DFT results

According to ωB97M-V/SMD//B3LYP-D4 with no outer waters, [RuO<sub>2</sub>(C<sub>6</sub>H<sub>6</sub>O<sub>7</sub>)(H<sub>2</sub>O)] dissolved in water (trigonal bipyramidal, triplet, ligand bound by 1 alcohol O and 1 carboxyl O, protonated at carboxyl O ×2; ligand, in any protonation state: citrate) has a Wiberg bond order from Ru to the ligand's alcohol O of 0.68, a Wiberg bond order from Ru to the ligand's carboxyl O of 0.46, a Wiberg bond order from Ru to oxo of 1.49 and a Wiberg bond order from Ru to water of 0.28.